Computed values

At the HSE06 hybrid DFT level, the (001) face of NiMoP (Pnma) (film 10.4 angstroms in thickness) shows a calculated band gap E_g of 0.0 eV. In the lab, bulk NiMoP (Fe2P type, P-62m) shows a band gap of 0 eV (a metal, no gap).

According to HSE06 hybrid DFT, Fe₃SrBa₂O₉ (P3̄m1) has a calculated band gap E_g of 0.0 eV.

According to HSE06 hybrid DFT, the (110) face of NiPt₂CoFe₄ (P4mm) (film 7.5 angstroms in thickness) has a calculated band gap E_g of 0.0 eV.

According to HSEsol, ZrTi3Ge2 (I4mm) has a calculated band gap E_g of 0.0 eV.